Task: estimate the GGA-PBEsol result for the (010) surface of La2FeCoCGe2 in Cm (8.0 Å film).
Answer: surface energy per unit area 1.76 J/m^2

Q: What does MACE-MPA-0 (machine-learned potential) give for the (110) surface plane of tetragonal Ti3Pd2 in P4/mmm (6.0 Å slab)?
A: The surface energy per unit area is 1.71 J/m^2.